Calculated properties

Within r²SCAN, half-Heusler MgNiBi (remark: not checked against measurements) is found to have a share of the Fermi surface area (open sheets) of 94 % and a share of the Fermi surface area (closed hole pockets) of 6 %.
D019 MoIr3 was studied in r²SCAN (remark: not checked against measurements), where its share of the Fermi surface area (open sheets) equals 61 %, its share of the Fermi surface area (closed hole pockets) equals 21 % and its share of the Fermi surface area (closed electron pockets) equals 17 %.
cubic LiIrAl2 [Fm-3m, No. 225] was studied in r²SCAN (remark: not checked against measurements), where its share of the Fermi surface area (open sheets) equals 87 % and its share of the Fermi surface area (closed hole pockets) equals 13 %.
C14 ReBe2 was studied in r²SCAN (remark: not checked against measurements), where its share of the Fermi surface area (open sheets) equals 96 % and its share of the Fermi surface area (closed electron pockets) equals 5 %.
orthorhombic RuSb [Pnma, No. 62] was studied in r²SCAN (remark: not checked against measurements), where its share of the Fermi surface area (open sheets) equals 92 % and its share of the Fermi surface area (closed electron pockets) equals 7 %.
Within r²SCAN, breithauptite (NiSb) (remark: not checked against measurements) is found to have a share of the Fermi surface area (open sheets) of 70 %, a share of the Fermi surface area (closed hole pockets) of 21 % and a share of the Fermi surface area (closed electron pockets) of 9 %.
Ca [Im-3m] was studied in r²SCAN (remark: not checked against measurements; the lattice has imaginary phonons at 295 K in one or more functionals), where its share of the Fermi surface area (open sheets) equals 44 % and its share of the Fermi surface area (closed electron pockets) equals 56 %.
Within r²SCAN, Hf2Ni2Sn [P4/mbm] (remark: not checked against measurements; the lattice has imaginary phonons at 295 K in one or more functionals) is found to have a share of the Fermi surface area (open sheets) of 89 %, a share of the Fermi surface area (closed hole pockets) of 9 % and a share of the Fermi surface area (closed electron pockets) of 3 %.
Within r²SCAN, LuNi2Si2 [I4/mmm] (remark: not checked against measurements) is found to have a share of the Fermi surface area (open sheets) of 80 % and a share of the Fermi surface area (closed hole pockets) of 20 %.
Within r²SCAN, hexagonal ZrNiGa [P-62m, No. 189] (remark: not checked against measurements; the lattice has imaginary phonons at 295 K in one or more functionals) is found to have a share of the Fermi surface area (open sheets) of 100 %.
cubic Li2PdIn [F-43m, No. 216] was studied in r²SCAN (remark: not checked against measurements), where its share of the Fermi surface area (open sheets) equals 79 % and its share of the Fermi surface area (closed hole pockets) equals 21 %.